DFT results

Si(100)-(2×1), with one H on each dimer atom, Co atom (in C3CoNO4; bonded to 3 C and N) of reacted Co(CO)3(NO) (inserted into a surface Si-Si bond), coverage 0.85 per nm² by r2SCAN ΔSCF on r2SCAN+rVV10 geometries (remark: not checked against measurements; other products may be lower; less sure for a transition metal in a compound) → initial-state part of the Co 2p3/2 shift (relative to Co bonded to N and 3 C in gaseous Co(CO)3(NO)) -0.50 eV